a-Si3N4 with 4.3 NH2/nm² and 4.3 NH/nm², reaction N-H* + Ru(EtCp)(NC4H4) → N-Ru(EtCp)* + pyrrole (Ru(EtCp)(NC4H4) = (ethylcyclopentadienyl)(pyrrolyl)ruthenium) at a full inhibitor layer of acetylacetone (enol) (bound by Hacac + NH2* → C5H7O2* + NH3; 3.4 per nm²), less one molecule per cell,, in-plane cell area 1.16 nm², pressure of the gas 10 Pa
functional: transition-state theory on r2SCAN+rVV10
remark: not checked against measurements; its edge-sharing tetrahedra may be unusually reactive; one patch of a glass that a learned potential made; the slab has a lower form; with estimated vibrations
250 °C desorption rate constant of the gaseous product, as log10(k/s⁻¹): 11.9
log10 of the reaction probability at 250 °C: -22.0

amorphous SiO2 surface with an OH density of 4.1 nm⁻², reaction O-H* + Ru(EtCp)2 → O-Ru(EtCp)* + EtCpH (Ru(EtCp)2 = bis(ethylcyclopentadienyl)ruthenium) at a full inhibitor layer of tris(dimethylamino)(methyl)silane (bound by SiMe(NMe2)3 + H* → SiC5H15N2* + C2H7N; 1.4 per nm²), in-plane cell area 1.45 nm², pressure of the gas 10 Pa
functional: transition-state theory on r2SCAN+rVV10
remark: not checked against measurements; one patch of a glass that a learned potential made; the slab has a lower form; with estimated vibrations
250 °C desorption rate constant of the gaseous product, as log10(k/s⁻¹): 2.6
log10 of the forward turnover frequency in s⁻¹ at 250 °C, neglecting the reverse reaction: -19.0

2×1-reconstructed Si(100) with both atoms of each dimer terminated by one H apiece, reaction Si-H* + AcOH → Si-OAc* + H2 (AcOH = acetic acid), in-plane cell area 1.18 nm², pressure of the gas 10 Pa
functional: transition-state theory on HSE06-D3(BJ)//r2SCAN+rVV10
remark: not checked against measurements
250 °C desorption rate constant of the gaseous product, as log10(k/s⁻¹): 12.6

amorphous TiO2 surface with an OH density of 4.1 nm⁻², reaction [C6H6N]* + MoCl5 → Cl* + [C6H6N]MoCl4 at a full inhibitor layer of aniline (bound by aniline + OH* → C6H6N* + H2O; 2.7 per nm²), in-plane cell area 1.46 nm², pressure of the gas 10 Pa
functional: transition-state theory on optB88-vdW//r2SCAN+rVV10
remark: not checked against measurements; in the adsorbed product the ligand only bridges to the surface; one patch of a glass that a learned potential made; with estimated vibrations
400 °C desorption rate constant of the gaseous product, as log10(k/s⁻¹): 12.3

amorphous Al2O3 surface with an OH density of 7.2 nm⁻², reaction C6H6N* + H* → aniline at a full inhibitor layer of aniline (bound by aniline + OH* → C6H6N* + H2O; 4.5 per nm²), 1.11 nm² of surface per supercell
functional: transition-state theory on r2SCAN+rVV10
remark: this method missed its lab check on layers' densities and losses; one patch of a glass that a learned potential made; the slab has a lower form
250 °C desorption rate constant of the gaseous product, as log10(k/s⁻¹): 4.2

chlorinated monoclinic HfO2(-111) surface with 2.3 terminal and 6.9 bridging Cl atoms per nm², reaction Cl* + SiMe3(NMe2) → NMe2* + SiMe3Cl (SiMe3(NMe2) = (dimethylamino)trimethylsilane), in-plane cell area 1.31 nm², pressure of the gas 10 Pa
functional: transition-state theory on HSE06-D3(BJ)//r2SCAN+rVV10
remark: not checked against measurements; includes the strain of a crowded layer
250 °C desorption rate constant of the gaseous product, as log10(k/s⁻¹): 11.9

bare ruthenium(0001), reaction C6H17N2Si* + H2O → SiMe2(NMe2)2 + OH* at a full inhibitor layer of bis(dimethylamino)dimethylsilane (bound by SiMe2(NMe2)2 → SiC6H17N2* + ½ H2; 1.9 per nm²), in-plane cell area 1.57 nm², pressure of the gas 10 Pa
functional: transition-state theory on r2SCAN+rVV10
remark: this method missed its lab check on layers' densities and losses; the reference surface relaxed to a lower form
250 °C desorption rate constant of the gaseous product, as log10(k/s⁻¹): 11.0
log10 of the reaction probability at 250 °C: -6.5